Calculated properties

PbSi4C3Ge2 (R3m), at 2 GPa
functional: r²SCAN
mean density of states in a window of roughly ±0.2 eV centred on EF: 0.143 states/eV per atom